DFT results

Li5In10As (P4/mmm) by r²SCAN+rVV10 → enthalpy of formation -0.23 eV per atom
tetragonal SiS2 (I-42d), (310) surface by r2SCAN → surface energy γ 0.69 J/m^2
PbIn2O4 (Pnma) by HSE06 → calculated energy gap 3.22 eV
Rb2LiYCl6 (Fm-3m) by r²SCAN+rVV10 → enthalpy of formation -2.48 eV per atom
Cs2GeICl3 (Pnma) by an optimally tuned hybrid (PBE-based, with a spin-orbit correction) → min. direct gap minus E_g (optimally tuned hybrid DFT) 0.00 eV
Ir4Si3As (Cmc21) by r2SCAN → enthalpy of formation -0.63 eV per atom
Be2PN3 (Cc) by r2SCAN → volume 7.8 Å^3/atom
LiNi12O13 (C2/m) by r2SCAN → volume 8.9 Å^3/atom
InSnAsSe (R3m) by HSE06 → calculated minimum direct band gap 1.13 eV, theoretical density 5.09 g/cm³
NaCa2Ni2V2O8(AsO4) (P21/c) by r²SCAN+U → compression modulus 93 GPa
Hf2Pt2InAs (I-42d) by r2SCAN → enthalpy of formation -1.01 eV per atom
Sr5Ge2N6 (C2/c), (11-2) surface by r2SCAN → surface energy γ 0.92 J/m^2
MgCdS2 (P3m1), temperature: 300 by r²SCAN+rVV10 → largest eigenvalue of κ_lat (r2SCAN, phonon BTE, T = 300 K) 11.20 W/mK, κ_L (avg., isotopically pure, 300 K, r2SCAN-BTE) 8.80 W/mK, proportion of heat-carrying phonon scattering due to four-phonon interactions in an r2SCAN BTE calculation at room temperature 18.3 %, phonon mean-free-path at a normalised accumulated thermal conductivity of 0.5 at room temperature (Peierls–Boltzmann equation, r²SCAN) 34.4 nm, lattice thermal conductivity along the a axis at room temperature from the Boltzmann transport equation with r2SCAN 11.20 W/mK, BTE-calculated b-direction phonon thermal conductivity κ_ph at room temperature in r2SCAN 11.20 W/mK
Mo2SiSe2S4 (P-3m1), temperature: 500 by Boltzmann equation in r²SCAN+rVV10 → orientation-averaged phonon thermal conductivity at 500 K from r²SCAN Boltzmann transport calculations 21.76 W/mK, minimum over directions of the lattice thermal conductivity κ_l at 500 K from r2SCAN Boltzmann transport 0.73 W/mK, lattice thermal conductivity anisotropy ratio κ_max/κ_min at 500 K (BTE, r2SCAN) 44.36, average phonon linewidth-to-frequency ratio at 500 K from the Boltzmann transport equation with r2SCAN 0.84 %, relative coherence contribution to the lattice thermal conductivity at 500 K (BTE, r2SCAN) 0.62 %
PtGa2Te4 (I4/m) by HSE06+D3 → calculated energy gap 1.16 eV
Mg6CoO8 (Fm-3m) by r²SCAN+U → net spin moment 0.00 μB per atom
TaNbC2 (R-3m) by r2SCAN → r2SCAN logarithmically averaged phonon energy ħω_log 22.9 meV, λ_L (clean limit, r2SCAN) 38 nm, clean-limit coherence length (r2SCAN) 45 nm, spread of SC gap Δ(k) over the FS, r2SCAN 28 %, twice the first moment of the Eliashberg function α²F(ω) in r2SCAN 1257 meV², clean-limit depairing current density 158 MA/cm²
Zn7GaCrSn3ON11 (Pmn21) by MS2 → calculated energy gap 0.80 eV
Zn4Ga2Te5 (I41/amd) by an independent-particle absorption spectrum (r²SCAN+rVV10, shifted to HSE06's gap) → calculated absorption onset relative to the band gap 0.80 eV, birefringence at 589 nm 0.011, 589 nm refractive index 3.34
Mg2MnAu3Sb3 (I-4m2) by r2SCAN → theoretical density 8.72 g/cm³, decomposition energy ΔE_d (compound minus competing phases) 12 meV per atom, cohesive energy per atom 3.12 eV per atom, D(E_F) 0.10 per eV per atom
Si2S3 (R-3) by r²SCAN+rVV10 → volume 22.8 Å^3/atom
SrFe2OS2(1 0 1) surface (Pmmn) by r2SCAN → surface energy γ 0.52 J/m^2
NaGdTiMoO6 (P21) by HSE06, on the structure from r²SCAN+U → ion-clamped dielectric constant 6.58
NaInSb4 (F222) by HSE06 → calculated minimum direct band gap 1.54 eV